{"compound": "NbTaO₅", "space_group": "P2/m, no. 10", "system": "(100) plane strained biaxially by -0.5%", "method": "PBE", "calculated minimum direct band gap [eV]": 2.794}
{"compound": "Sc2InAlN4", "space_group": "P4/mmm", "system": "-1.5% uniaxial strain along [001]", "method": "HSE06", "calculated minimum direct band gap [eV]": 2.004}
{"compound": "rock-salt cesium chloride", "space_group": "Fm-3m, no. 225", "system": "pressurized to 3 GPa", "method": "r2SCAN", "calculated minimum direct band gap [eV]": 5.487, "measured": "CsCl (CsCl type, Pm-3m) at ambient pressure: band gap 8.3 eV (mostly low-temperature values)"}
{"compound": "MgBaGe", "space_group": "F-43m, no. 216", "method": "PBEsol", "remark": "doubtful: the gap is so narrow that the bands may be crossed or inverted", "calculated minimum direct band gap [eV]": 0.672}
{"compound": "magnesium phosphide (Mg₃P₂)", "space_group": "Pn-3m, no. 224", "system": "(111) plane strained biaxially by +1.5%", "method": "GW (G₀W₀@PBE)", "calculated minimum direct band gap [eV]": 1.664, "measured": "unstrained Mg3P2 (Ia-3): band gap 1.6 eV (approximate value)"}
{"compound": "Ti₂HfGeO₈", "space_group": "Pm, no. 6", "method": "PBE", "calculated minimum direct band gap [eV]": 3.538}
{"compound": "titanium dioxide (TiO₂)", "space_group": "P4₂/nmc, no. 137", "system": "pressurized to 6 GPa", "method": "LDA", "calculated minimum direct band gap [eV]": 2.386, "measured": "TiO2 (anatase, I41/amd) at ambient pressure: smallest direct gap 3.5 eV"}
{"compound": "Na2SnPbI6", "space_group": "P4/mmm", "system": "at 1.5 GPa", "method": "PBEsol", "calculated minimum direct band gap [eV]": 0.170}
{"compound": "AlIn₂P₃", "space_group": "P3m1, no. 156", "method": "PBE0", "calculated minimum direct band gap [eV]": 2.507}
{"compound": "GeBiSbTe₄", "system": "freestanding sheet", "method": "AM05", "calculated minimum direct band gap [eV]": 0.572}
{"compound": "GeSSe", "space_group": "P21/m", "system": "on the lattice of SnSSe", "method": "r2SCAN", "calculated minimum direct band gap [eV]": 0.429}
{"compound": "InAlHgS₂Se₂", "space_group": "C2, no. 5", "method": "HSE06@PBE", "calculated minimum direct band gap [eV]": 2.073}